First-principles data

DFT (r2SCAN) run on WPd2Ni2 (C2/m) finished: density of states within about 0.2 eV of the Fermi level = 0.755 states/eV per atom